First-principles data

Si₂CN₄ (silicon carbodiimide nitride) in Aea2, C-site Na (NaC) by HSE06 (remark: this charge state isn't settled) -> r_min(Na–N), charge state q = +3 2.48 Å, magnitude of the Na displacement from its lattice site for defect charge +3 2.82 Å, r_min(Na–N), charge state q = +2 2.52 Å, magnitude of the Na displacement from its lattice site for defect charge +2 2.27 Å, r_min(Na–N), charge state q = +1 2.39 Å, magnitude of the Na displacement from its lattice site for defect charge +1 2.42 Å
wurtzite indium(III) nitride, In-site Na (NaIn) by DD-RSH-CAM -> r_min(Na–N), charge state q = 0 2.30 Å, magnitude of the Na displacement from its lattice site for defect charge 0 0.03 Å
ordered In₀.₁₂₅Al₀.₈₇₅N in Cm, Na in an interstitial position (Naᵢ), atomically ordered alloy by r²SCAN -> r_min(Na–N), charge state q = +1 2.10 Å
wurtzite gallium(III) nitride, Na in an interstitial position (Naᵢ) by HSE06 -> r_min(Na–N), charge state q = +1 2.12 Å